Simulation summary

KFeTe$_2$ in C2/c by PBE+U -> hole mass (harmonic mean over directions) 0.776 m_e, largest spin moment on one atom 3.503 μB
La$_2$ScYO$_6$ in P4/mmm by PBEsol (remark: doubtful) -> hole mass (harmonic mean over directions) 0.681 m_e
In$_3$Al$_4$P$_3$As$_4$ in R3m, +1.6% biaxial strain in the (0001) plane by PBE -> hole mass (harmonic mean over directions) 0.228 m_e
TiSi$_3$O$_8$ in Fmm2, on the lattice of GeSi3O8 by PBE (remark: doubtful) -> hole mass (harmonic mean over directions) 1.550 m_e
AlB$_7$N$_8$ in Cm, at 2 GPa by LDA (remark: doubtful) -> hole mass (harmonic mean over directions) 1.076 m_e
PbZnSeTe in R3m by GLLB-SC -> hole mass (harmonic mean over directions) 0.602 m_e
ScAlO$_3$ in R3c by AM05 -> hole mass (harmonic mean over directions) 1.072 m_e
orthorhombic ZnSiN2 in Pna21 by PBE+D3(BJ) -> hole mass (harmonic mean over directions) 1.199 m_e
LiZn2InTe4 in I-42m, at 0.5 GPa by LDA -> hole mass (harmonic mean over directions) 0.247 m_e
AlB$_3$As$_4$ in P-43m, -3% biaxial strain in the (001) plane by rSCAN -> hole mass (harmonic mean over directions) 0.214 m_e
MgZn3O4 in Amm2, -1% uniaxial strain along [100] by PBE -> hole mass (harmonic mean over directions) 0.612 m_e
pyrophanite (MnTiO$_3$) by LAK (remark: doubtful) -> hole mass (harmonic mean over directions) 3.305 m_e